Calculated properties

| compound | space group | case | method | remark | E$_{form}$ [eV] |
|---|---|---|---|---|---|
| tetragonal GeC$_3$ | P$\bar{4}$m2, #115 | neutral V$_{\mathrm{Ge}}$, C-rich limit, 32-atom supercell | PBE | doubtful | 4.54 |
| rhombohedral Mg$_2$Zn$_3$O$_5$ (magnesium zinc oxide) | R3m, #160 | neutral V$_{\mathrm{O}}$ (site 4 of 5), supercell size: 30 atoms, reference: pure elements | r2SCAN | - | 4.72 |
| WO3 | P4/nmm | neutral O vacancy (next to 2 W), 32-atom cell, W-rich | PBEsol | doubtful: it includes the strain energy of another functional's geometry | 1.05 |
| orthorhombic Si$_4$CGe$_3$ | Amm2, #38 | neutral V$_{\mathrm{C}}$, supercell size: 32 atoms, reference: pure elements | PBE | - | 0.39 |
| monoclinic Mg$_3$Zn$_2$O$_5$ (magnesium zinc oxide) | C2/m, #12 | neutral V$_{\mathrm{O}}$ (next to 3 Mg and 3 Zn), supercell size: 30 atoms, reference: pure elements | PBE | - | 4.83 |
| trigonal NbWS$_3$Se | P3m1, #156 | neutral S$_{\mathrm{W}}$, supercell size: 24 atoms, reference: pure elements | PBE | doubtful: it includes the strain energy of another functional's geometry | 4.91 |
| alpha-tungsten disilicide | - | neutral V$_{\mathrm{W}}$, -0.5% biaxial (001) strain, 27-atom supercell, W-rich conditions | LDA | doubtful: it includes the strain energy of another functional's geometry | 3.39 |
| β-indium monoselenide | - | neutral V$_{\mathrm{Se}}$, +1.5% biaxial (0001) strain, 32-atom supercell, In-rich conditions | MACE-MPA-0+D3(BJ) (machine-learned potential) | - | 1.51 |
| ScInAl2N4 | Pm | neutral Li interstitial, 32-atom cell, from the pure elements | PBE | - | 1.58 |
| hexagonal Mg$_{14}$AgSb (magnesium silver antimonide) | P$\bar{6}$m2, #187 | neutral Sb$_{\mathrm{Mg}}$ (next to 2 Ag and 10 Mg), supercell size: 32 atoms, reference: pure elements | MACE-MPA-0 (machine-learned potential) | - | -0.32 |
| tetragonal Sr$_2$MgMoO$_6$ (strontium magnesium molybdate) | I4/m, #87 | neutral Sr$_{\mathrm{Mg}}$, supercell size: 40 atoms, reference: pure elements | PBE | doubtful | 2.35 |
| Sn3GeO8 | Cmmm | neutral O vacancy (site 1 of 3), 24-atom cell, from the pure elements | PBE | - | 3.66 |
| tetragonal SrCa$_6$Pb intermetallic | P4/mmm, #123 | neutral Pb$_{\mathrm{i}}$, supercell size: 32 atoms, reference: pure elements | PBEsol | - | -0.86 |
| monoclinic TaSi$_3$C$_4$ | Cm, #8 | neutral V$_{\mathrm{C}}$ (site 3 of 4), supercell size: 24 atoms, reference: pure elements | PBEsol | - | -0.70 |
| trigonal SiSn | P3m1, #156 | neutral Si$_{\mathrm{Sn}}$ (next to 4 Sn), Si-rich limit, 24-atom supercell | r2SCAN | doubtful: it includes the strain energy of another functional's geometry | 0.17 |
| hexagonal ZrNb$_3$B$_8$ (zirconium niobium boride) | P6/mmm, #191 | neutral Zr$_{\mathrm{Nb}}$, supercell size: 24 atoms, reference: pure elements | r2SCAN | - | -0.90 |
| 2H-molybdenum(IV) sulfide | - | neutral V$_{\mathrm{Mo}}$, S-rich limit, 24-atom supercell | LDA | doubtful: it includes the strain energy of another functional's geometry | 3.84 |
| TaNb5As6 | P-6m2 | neutral Nb vacancy (site 2 of 3), 36-atom cell, from the pure elements | WC | doubtful: it includes the strain energy of another functional's geometry | 4.03 |
| orthorhombic perovskite strontium hafnate | Pnma, #62 | neutral H$_{\mathrm{i}}$, supercell size: 40 atoms, reference: pure elements | r2SCAN | - | 3.30 |
| fluorite cadmium(II) fluoride | - | neutral Cu$_{\mathrm{i}}$, F-rich limit, 24-atom supercell | PBE | - | 2.96 |
| trigonal SnPt$_3$S$_2$Se$_6$ | P3m1, #156 | neutral V$_{\mathrm{Pt}}$ (site 1 of 3), supercell size: 36 atoms, reference: pure elements | optB88-vdW | doubtful: it includes the strain energy of another functional's geometry | 3.53 |
| monoclinic TiS$_3$ (titanium trisulfide) | P2$_1$/m, #11 | neutral V$_{\mathrm{Ti}}$, -1% biaxial (001) strain, 32-atom supercell, Ti-rich conditions | PET-MAD-S 1.6+D3(BJ) (machine-learned potential) | - | 7.04 |
| ferroelectric orthorhombic zirconium oxide | - | neutral V$_{\mathrm{O}}$ (4-fold site), O-rich limit, 24-atom supercell | LDA | doubtful: it includes the strain energy of another functional's geometry | 6.52 |
| tetragonal Ba$_2$SrTi$_3$O$_9$ (barium strontium titanium oxide) | P4mm, #99 | neutral V$_{\mathrm{Ti}}$ (site 1 of 3), supercell size: 30 atoms, reference: pure elements | r2SCAN | doubtful: it includes the strain energy of another functional's geometry | 15.81 |
| rhombohedral GeBi$_2$Te$_4$ | R$\bar{3}$m, #166 | neutral V$_{\mathrm{Te}}$ (3-fold site), supercell size: 28 atoms, reference: pure elements | rVV10 | - | 1.49 |
| trigonal W$_3$MoS$_5$Se$_3$ | P3m1, #156 | neutral V$_{\mathrm{S}}$ (site 3 of 5), supercell size: 36 atoms, reference: pure elements | MACE-MPA-0+D3(BJ) (machine-learned potential) | - | 3.07 |
| monoclinic LuScSi$_2$O$_7$ | C2, #5 | neutral V$_{\mathrm{O}}$ (site 3 of 4), supercell size: 33 atoms, reference: pure elements | PBE | - | 5.35 |
| orthorhombic NbWMoSi$_6$ (niobium tungsten molybdenum silicide) | Fmm2, #42 | neutral O$_{\mathrm{i}}$, supercell size: 27 atoms, reference: pure elements | PBE | - | 1.17 |
| HfZrTiN3 | P3m1 | neutral Ti vacancy, 24-atom cell, from the pure elements | PET-MAD-S 1.6 (machine-learned potential) | - | 2.89 |
| Cd2HgS2Se | P3m1 | neutral Hg-on-Se antisite, under +1.6% of biaxial strain in the (0001) plane (on the ordered crystal's own axes), 24-atom cell, from the pure elements | r2SCAN | doubtful: it includes the strain energy of another functional's geometry | 2.28 |
| cubic NaSb$_2$ (sodium antimonide) | Fd$\bar{3}$m, #227 | neutral Na$_{\mathrm{Sb}}$, Sb-rich limit, 48-atom supercell | r2SCAN | doubtful: the cell's symmetry or starting geometry may have kept it from a lower structure | -0.12 |
| Cs4Au6S5 | P31m | neutral Au vacancy, 30-atom cell, from the pure elements | PBE+D4 | doubtful: it includes the strain energy of another functional's geometry | 0.93 |